Simulation summary

Calculations on the (110) surface of RhZnSb in F-43m (8.6 Å film) with hybrid DFT (HSE06) yield a work function of 4.62 eV.
With DFT (r2SCAN), we obtain for a (010) slab of ScHfAu4 (about 9 Å thick ({100} on the underlying tetragonal axes), with Ag for the outermost Au) a work function of 3.81 eV.
Calculations on hexagonal BaPdP(11-20) surface in P63/mmc, hexagonal (6.2 Å film) with hybrid DFT (HSE06) yield a work function of 2.75 eV.
With DFT (PBEsol), we obtain for tetragonal Ti3WNi2(110) surface in P4/mmm, tetragonal (4.4 Å film) a work function of 4.24 eV.
With hybrid DFT (HSE06), we obtain for cubic ZrPtZn2(110) surface in F-43m, cubic (8.9 Å film) a work function of 4.02 eV.
Calculations on tetragonal Pd3Au(100) surface in I4/mmm, tetragonal (7.9 Å film) with r2SCAN+SOC yield a work function of 5.18 eV.
With DFT (PBEsol), we obtain for orthorhombic Ta2VRu5(100) surface in Pbam, orthorhombic (8.0 Å film) a work function of 4.26 eV.
Calculations on the (100) surface of Ta4AlGe in I422 (12.5 Å film) with rev-vdW-DF2 yield a work function of 4.14 eV.
With DFT (r2SCAN), we obtain for trigonal Rh2Pt7(10-10) surface in P-31m, trigonal (8.2 Å film) a work function of 5.15 eV.
Calculations on tetragonal Cu4As(110) surface in I4/m, tetragonal (8.2 Å film) with hybrid DFT (HSE06) yield a work function of 5.30 eV.
With DFT (LDA), we obtain for monoclinic ScAlGe(100) surface in C2/m, monoclinic (8.2 Å film) a work function of 3.40 eV.
Calculations on hexagonal Ca3PtAl3Sn2(10-10) surface in P-62m, hexagonal (18.8 Å film) with DFT (LDA) yield a work function of 3.50 eV.
Calculations on tetragonal Ti2Nb5Mo(100) surface in I4/mmm, tetragonal (6.8 Å film) with rev-vdW-DF2 yield a work function of 4.90 eV.
Calculations on the (010) surface of Fe4ZnGa in C2/m (6.0 Å film) with optB88-vdW yield a work function of 4.54 eV.
With hybrid DFT (HSE06), we obtain for tetragonal WRh3(100) surface in I4/mmm, tetragonal (9.5 Å film) a work function of 4.82 eV.
With HSEsol, we obtain for the (001) surface of CaAuAl2 in Cmcm (14.0 Å film) a work function of 4.17 eV.
With DFT (LDA), we obtain for orthorhombic CaIrIn4(001) surface in Pmma, orthorhombic (22.3 Å film) a work function of 3.21 eV.
With r2SCAN+D4, we obtain for trigonal InAuSb2(11-20) surface in P3m1, trigonal (8.6 Å film) (remark: doubtful) a work function of 4.49 eV.
Calculations on the (11-20) surface of PtB in P-3m1 (9.2 Å film) with HISS+SOC yield a work function of 5.25 eV.
With DFT (LDA), we obtain for trigonal Y2ZrZn3(10-10) surface in P-3m1, trigonal (16.8 Å film) a work function of 3.33 eV.
Calculations on a 2D slab of monoclinic ZrNb2Te6 in C2/m, monoclinic (2 layers) with rVV10 yield a work function of 4.98 eV.
With DFT (PBEsol), we obtain for monoclinic Co6Cu(001) surface in C2/m, monoclinic (22.0 Å film) a work function of 4.58 eV.
With DFT (r2SCAN), we obtain for trigonal Pd2Au3CuSn6(10-10) surface in P-3m1, trigonal (3.6 Å film) a work function of 4.53 eV.
With DFT (PBEsol), we obtain for the (100) surface of V7Ru in I4/mmm (4.2 Å film) a work function of 4.71 eV.
Calculations on cubic MgZrZn2(110) surface in Fm-3m, cubic (20.7 Å film) with GAM yield a work function of 4.18 eV.
With rev-vdW-DF2, we obtain for CsCl-type CaHg(110) surface in Pm-3m, cubic (10.5 Å film) a work function of 3.33 eV.
With DFT (PBEsol), we obtain for tetragonal HfTi2V2N5(001) surface in I4/mmm, tetragonal (10.6 Å film) a work function of 3.12 eV.
Calculations on orthorhombic CoPTe(100) surface in Pmn21, orthorhombic (7.2 Å film) with DFT (r2SCAN) yield a work function of 4.82 eV.
Calculations on cubic Ti6CSb2(101) surface in Fm-3m, cubic (19.1 Å film) with DFT (PBEsol) yield a work function of 4.04 eV.
With DFT (PBEsol), we obtain for orthorhombic MoRu6Al5(001) surface in Immm, orthorhombic (19.0 Å film) a work function of 4.72 eV.
Calculations on the (010) surface of BaMgSi in Pnma (4.8 Å film) with DFT (PBEsol) (remark: doubtful) yield a work function of 1.86 eV.
Calculations on orthorhombic Zr5C4N(010) surface in Immm, orthorhombic (4.6 Å film) with DFT (r2SCAN) yield a work function of 2.63 eV.